Calculated properties

BaNi2As2O8 [#148], absolute temperature 300 K | r2SCAN+U | median heat-carrier MFP 17 nm | median group velocity of heat-carrying phonons 2.6 km/s | median relaxation time τ of the heat carriers 6.3 ps
InHfSbO6 [P-31c], at 600 K | r²SCAN | median heat-carrier MFP 33 nm | median group velocity of heat-carrying phonons 2.8 km/s | median relaxation time τ of the heat carriers 7.9 ps
TaLa3O7 [#2], absolute temperature 600 K | r²SCAN | median heat-carrier MFP 12 nm | median group velocity of heat-carrying phonons 2.7 km/s | median relaxation time τ of the heat carriers 4.4 ps
Li2RuF6 [P42/mnm], at 300 K | r²SCAN | median heat-carrier MFP 9.1 nm | median group velocity of heat-carrying phonons 2.4 km/s | median relaxation time τ of the heat carriers 3.5 ps
Au2BaGeS4 [#23], absolute temperature 300 K | r2SCAN+rVV10 | median heat-carrier MFP 14 nm | median group velocity of heat-carrying phonons 1.3 km/s | median relaxation time τ of the heat carriers 11 ps
CrSnP2O8 [#11], absolute temperature 300 K | r2SCAN+U | median heat-carrier MFP 37 nm | median group velocity of heat-carrying phonons 2.8 km/s | median relaxation time τ of the heat carriers 12 ps
clinopyroxene ZnSiO3 [C2/c], at 300 K | r²SCAN | median heat-carrier MFP 6.4 nm | median group velocity of heat-carrying phonons 3.0 km/s | median relaxation time τ of the heat carriers 2.4 ps
RuNiLaSrO6 [#7], absolute temperature 600 K | r2SCAN+U | median heat-carrier MFP 26 nm | median group velocity of heat-carrying phonons 3.0 km/s | median relaxation time τ of the heat carriers 6.2 ps
Sr3Ga3Ge2TaO14 [#150], absolute temperature 600 K | r²SCAN | median heat-carrier MFP 2.6 nm | median group velocity of heat-carrying phonons 2.2 km/s | median relaxation time τ of the heat carriers 1.4 ps
scheelite-type strontium chromate, absolute temperature 600 K | r²SCAN | median heat-carrier MFP 3.4 nm | median group velocity of heat-carrying phonons 2.4 km/s | median relaxation time τ of the heat carriers 1.4 ps
alpha-selenium dioxide, absolute temperature 300 K | r2SCAN+rVV10 | median heat-carrier MFP 7.2 nm | median group velocity of heat-carrying phonons 2.3 km/s | median relaxation time τ of the heat carriers 3.5 ps
Zn5Te4Se [#156], absolute temperature 300 K | r2SCAN+rVV10 | median heat-carrier MFP 160 nm | median group velocity of heat-carrying phonons 1.9 km/s | median relaxation time τ of the heat carriers 78 ps
ZrRu2Si [#225], absolute temperature 600 K | r²SCAN | median heat-carrier MFP 9.9 nm | median group velocity of heat-carrying phonons 2.8 km/s | median relaxation time τ of the heat carriers 4.2 ps
MnKSb [#129], absolute temperature 300 K | r2SCAN+rVV10 | median heat-carrier MFP 30 nm | median group velocity of heat-carrying phonons 1.8 km/s | median relaxation time τ of the heat carriers 14 ps
ErZnAsO [P4/nmm], at 600 K | r²SCAN | median heat-carrier MFP 7.1 nm | median group velocity of heat-carrying phonons 2.2 km/s | median relaxation time τ of the heat carriers 3.5 ps
GaCuSiSe4 [#82], absolute temperature 300 K | r²SCAN | median heat-carrier MFP 120 nm | median group velocity of heat-carrying phonons 2.2 km/s | median relaxation time τ of the heat carriers 49 ps